Formula	Symmetry	Case	Theory	Remark	Density of states within about 0.2 eV of the Fermi level [states/eV per atom]
hexagonal NiCu	P-6m2	-	PBE	doubtful	0.830
monoclinic NbMoAs4(100) slab	C2/m	thickness t = 12.6 Å	PBEsol	-	0.449